* Ba2Sr2PdAu2 (C2/m): r2SCAN modulus of rigidity (G) 9.8 GPa, modulus of elasticity in tension 26.1 GPa, Poisson's ratio (μ) 0.34, ρ 6.18 g/cc, bulk modulus B 26.8 GPa, A^U 0.95
* Br14Rb6V3 (P3, #143): r²SCAN+U+rVV10 magnetization M 0.30 μ_B/atom
* In2Cr2TiS6 (C2/m): r2SCAN Cr quadrupolar coupling constant CQ (absolute value) 2.54 MHz, highest zero-field quadrupole resonance frequency of the Cr nuclei 1.38 MHz, electric field gradient Vzz at Ti -0.99 ×10²¹ V/m², EFG asymmetry parameter η at the Ti site 0.63, Ti quadrupolar coupling constant CQ (absolute value) 5.90 MHz, highest zero-field quadrupole resonance frequency of the Ti nuclei 1.21 MHz
* As2Cs3 (C2/c, #15): r²SCAN+rVV10 calculated E_gap 0.00 eV
* HgPd2Rb2 (R-3m, #166): r²SCAN+rVV10 ε2 at 3 eV excluding the intraband (Drude) term 3.0, ε2 at 5 eV excluding the intraband (Drude) term 1.9
* BEuN2 (R-3c, #167): r2SCAN average Bader volume of Eu 15.6 Å³, average Bader volume of B 2.1 Å³, average Bader volume of N 14.9 Å³
* AuGeO6Te (C2/c, #15): r2SCAN hole effective mass perpendicular to the ab plane 1.3 m_0, mh* along b 2.2 m_0, hole effective mass along a 2.6 m_0
* B6Rh12Zn (Im-3, #204): r2SCAN cell volume per atom 11.4 A^3/atom